First-principles data

DFT (r2SCAN) predicts that Fe3CoSi4 [R3] has a magnetic moment of 0.40 μB per atom.